Cd$_{2}$CaRb$_{2}$O$_{4}$ in No. 12; r2SCAN; average on-site force constant of Rb 46 N/m; average on-site force constant of Ca 106 N/m; average on-site force constant of Cd 175 N/m; average on-site force constant of O 117 N/m
ScAgBaTe$_{3}$ in No. 11, temperature: 300 K; r2SCAN+rVV10; cutoff frequency for 50% of the phonon heat transport 27 cm-1; cutoff frequency for 90% of the phonon heat transport 97 cm-1